Calculated properties

Crystal  Case  Theory  Result
transition state in the aqueous cleavage of the Nb-N bond of NbO(OH)2-NHNbO(OH)2 (a cluster model of the oxidised surface of a nitride of Nb) by OH⁻  3 further explicit waters, etchant at 1 mol/L, hydrolysis; at this point: Nb-N breaks  ωB97M-V/SMD//B3LYP-D4  Nb-N Wiberg bond order (bond to the leaving group) 0.07
third transition state in the aqueous cleavage of the Nb-N bond of NbO(OH)2-NHNbO(OH)2 (a cluster model of the oxidised surface of a nitride of Nb) by H2O2 (keeping its O-O bond)  3 further explicit waters, etchant at 1 mol/L, a path on which the metal first binds the new group; at this point: Nb-N breaks and H transfer  ωB97M-V/SMD//B3LYP-D4  Nb-N Wiberg bond order (bond to the leaving group) 0.17; intrinsic atomic orbital charge on the central Nb 1.81 e; intrinsic atomic orbital charge on the leaving N -0.95 e